Calculated properties

Crystal & Space group & Method & Result \\
\hline
GaZnDy & P6_3/mmc & DFT-r2SCAN & bulk modulus B 82 GPa \\
AlFeMn2 & Imm2 & DFT-r2SCAN & modulus of rigidity (G) 77 GPa; Young's modulus (Y) 186 GPa \\